Crystal, Case, Theory, Result
second transition state in the aqueous cleavage of the Si-Br bond of Si(SiH3)3-Br (a cluster model of silicon after a halogen's etch) by water (helped by F⁻), "3 further explicit waters, etchant at 1 mol/L, associative path; at this point: Si-Br breaks and 2 H transfers", ωB97M-V/SMD//B3LYP-D4, Wiberg bond order (WBO) of the silicon–bromine bond to the leaving group 0.19; q_IAO(central Si) 0.38 e; IAO charge on the leaving Br -0.73 e
intermediate in the aqueous cleavage of the Si-Br bond of SiH3-Br by acid hydrolysis with H3O⁺, "3 further explicit waters, etchant at 1 mol/L, associative path; at this point: adduct", ωB97M-V/SMD//B3LYP-D4, Wiberg bond order (WBO) of the silicon–bromine bond to the leaving group 0.53; q_IAO(central Si) 0.81 e; IAO charge on the leaving Br -0.55 e; WBI of the newly formed Si–O bond 0.35
first transition state in the aqueous cleavage of the Si-Br bond of SiH3-Br by HF, "3 further explicit waters, etchant at 1 mol/L, associative path; at this point: Si-F forms and 2 H transfers", ωB97M-V/SMD//B3LYP-D4, Wiberg bond order (WBO) of the silicon–bromine bond to the leaving group 0.81; q_IAO(central Si) 0.75 e; IAO charge on the leaving Br -0.40 e; Si-F Wiberg bond order (forming bond) 0.11